Simulation summary

PBEsol + a wind-force scattering model predicts that the exchange of a solute In atom with a neighboring Ta vacancy in tantalum [#229] (jump vector (0.5, 0.5, 0.5) in fractional coordinates, jump length 2.86 Å) (remark: the same calculation in r2SCAN missed its lab check; its sign is often wrong in transition metals) has a wind effective valence times resistivity, K, with the current parallel to the atomic jump (negative sign for a wind force along the electron flow) of 87 μΩ cm.
transition-state theory on ωB97M-V//r2SCAN+rVV10 gives Mo(CO)6 adsorbed on amorphous TiO2 with 4.1 OH per nm² (1.46 nm² cell) (remark: not checked against measurements; one patch of a glass that a learned potential made) an Arrhenius activation energy Ea,des for desorption of the intact molecule, T = 250 °C of 0.63 eV, a log10 k_des (k_des in s⁻¹) for desorption of the intact molecule at 150 °C of 9.3, a log10 k_des (k_des in s⁻¹) for desorption of the intact molecule at 250 °C of 10.8, a log10 k_des (k_des in s⁻¹) for desorption of the intact molecule at 350 °C of 11.7 and a log10 k_des (k_des in s⁻¹) for desorption of the intact molecule at 450 °C of 12.4.
HSE06+rVV10 on r2SCAN+rVV10 geometries predicts that single Co atom on free-standing graphene with a C monovacancy whose 3 edge atoms are substituted by N (remark: not checked against measurements; leaving the opening costs more) has an activation energy for penetration of the sheet from the site where it lands of 1.72 eV.
r2SCAN on r2SCAN+rVV10 geometries gives substitutional Ca_Hf defect at the (010) 180° domain wall of Pca2_1 Hf₀.₅Zr₀.₅O₂ (opposite sign of tetragonal distortion in the two domains, no polar-layer offset, local Pbca structure, cations layered along [001], defect of charge -2 at fractional coordinates (0, 0, 0) of the paraelectric parent, wall area 53 Å² per defect) (remark: not checked against measurements; uncorrected for its images' field, which can attract the wall) an E_bind (defect–wall, positive when attractive) of 0.073 eV and a defect energy offset between the two domains, magnitude of 0.000 eV.
HISS predicts that Cl on O's site in amorphous In-Zn oxide (In:Zn = 2:1) (at an O site originally bonded to Zn at 2.07 Å, Zn at 2.10 Å, In at 2.17 Å, In at 2.32 Å, Fermi level at the conduction band minimum, against ½Cl2 and ½O2) (remark: a learned potential made the glass; not checked against measurements; one site in one model; includes a lasting rearrangement of the glass) has a formation energy at charge -1 of 3.28 eV.
optB86b-vdW predicts that a 4-layer stack of InSe in AbbA BccB CbbC BaaB stacking (stacking listed bottom to top, anions in uppercase) (remark: not checked against measurements) has a Δz between the facing atomic planes of layers 1 and 2 (bottom layer = 1) of 3.009 angstrom, a Δz between the facing atomic planes of layers 2 and 3 (bottom layer = 1) of 3.073 angstrom and a Δz between the facing atomic planes of layers 3 and 4 (bottom layer = 1) of 3.011 angstrom.
rev-vdW-DF2 gives CH₂NH₂ on Ru/Si-terminated RuSi(110) (CsCl prototype) a net adsorbate charge (Bader partitioning of the electron density) of -0.10 e, a ΔΦ_ads at an area of 0.97 nm² per adsorbate of -0.88 eV and an upper end of the adsorbate's harmonic vibrational spectrum of 3432 1/cm.
rev-vdW-DF2 predicts that the Ir(CH₂CHCH₂)(CO)₃* fragmentation step giving Ir(CH₂CHCH₂)(CO)₂* + CO* on an Ir(111) slab (remark: this method missed its lab check; it probably has a faster way to split) has an ETS relative to the gas-phase reactant of -3.84 eV.
r2SCAN gives Cr_Si in low quartz (silica) (energetically preferred configuration in each charge state) (remark: the supercell may bias an open shell's anisotropy; not checked against measurements) a slope of defect formation energy vs. (001) biaxial tensile strain, charge state +1, Fermi level at VBM of 3 meV/%, a lowest slope of formation energy vs. tensile strain among defect orientations, uniaxial stress along [100], charge +1, Fermi level at the valence band maximum of 1 meV/% and a max. dE_f/dε over orientations (uniaxial stress ∥ [100], tensile ε > 0, q = +1, EF = E_VBM) of 2 meV/%.
r2SCAN predicts that an α-In2Se3-type monolayer of In2Se3 (at +4% biaxial strain, relaxed from a polar start, fourfold metal below and sixfold above) (remark: not checked against measurements) has an a-axis lattice constant of 4.215 angstrom, an out-of-plane distance Δz between the two surface atomic planes of 6.54 angstrom, a height of the middle anion above the metals' mean of 0.442 Å, an out-of-plane dipole moment per unit area P_2D (positive upward) of -11.04 pC/m, a step in the planar-averaged electrostatic potential, upper vacuum minus lower of -1.247 V and a mean in-plane 2D stress (positive if tensile) of 3.49 N/m.
r2SCAN+rVV10//rev-vdW-DF2 predicts that the reaction Ru(C6H6)(tmm)(g) + 17/6 chd(g) → Ru(s) + 23/6 C6H6(g) + 2 C2H4(g) + 11/6 H2(g) (chd: 1,3-cyclohexadiene, tmm: trimethylenemethane) (remark: this method missed its lab check, putting depositions too far uphill) has a ΔE_elec of reaction of -1.49 eV, a free energy of reaction, ΔGr, at 200 °C and a partial pressure of 1 bar for each gas of -4.42 eV, a free energy of reaction, ΔGr, at 300 °C and a partial pressure of 1 bar for each gas of -4.93 eV and a free energy of reaction, ΔGr, at 400 °C and a partial pressure of 1 bar for each gas of -5.45 eV.
ωB97X-D3(BJ) gives gaseous (SiF3)2O⁻ (doublet, anion of: hexafluorodisiloxane) (remark: the ion is at best metastable) a r_min(Si–F bond) of 1.594 angstrom, a longest Si–F bond distance of 1.675 angstrom, a r_min(Si–O bond) of 1.573 angstrom and a longest Si–O bond distance of 1.794 angstrom.
r2SCAN on PBEsol geometries predicts that randomly placed Pt atoms on Al sites in PtAl [P213] (6.2 per 100 lattice sites, or 12% of the Al sites) has an approximate relative contribution of aluminum to the PDOS at EF of 9 % and an approximate relative contribution of platinum to the PDOS at EF of 91 %.
HSE06 on r2SCAN+rVV10 geometries gives Sc:HfO₂, tetragonal P42/nmc, 6.25% cation-site substitution with 1.56% compensating and 1.56% additional uncompensated O-site vacancies (fully relaxed Hf₃₀Sc₂O₆₂ supercell, one special quasi-random structure) (remark: the same calculation in r2SCAN+rVV10 missed its lab check; the tetragonal cell is distorted, and is tetragonal only on average) a relative energy with respect to the ferroelectric Pca2_1 phase of 43.4 meV per formula unit.
r2SCAN gives an O atom (bonded to 3 In and 1 Ga; 3.03 Å from the defect) at interstitial H (charge -1; as a hydroxyl; nearest metals Zn at 2.3 Å, In at 2.5 Å, In at 2.6 Å, In at 3.0 Å and Ga at 3.5 Å) in low-density amorphous structure of InGaZnO₄ at 5.53 grams per cubic centimetre (remark: not checked against measurements; a learned potential made the glass; metals trap two of the electrons, and in HSE06 such forms are almost never as stable as charge +1; includes a lasting rearrangement of the glass; without the cell's charged background, about 0.2 eV higher per unit of positive charge; with the core hole its sign may differ) an O 1s BE shift (initial state only) vs. mean O BE of the defect-free film of 0.04 eV and an O 1s binding energy shift in the initial-state approximation, relative to the same atom without the defect of -0.19 eV.
DD-PBE0 gives interstitial O₂ in an amorphous In–Ga–Zn oxide with atomic ratio In:Ga:Zn = 1:1:2 (site next to a void, relaxing at q = 0 to triplet O₂ with no O–metal bonds) (remark: a learned potential made the glass; not checked against measurements, and a related check on crystals missed; one site in one model; includes a lasting rearrangement of the glass) a U_eff of -0.39 eV.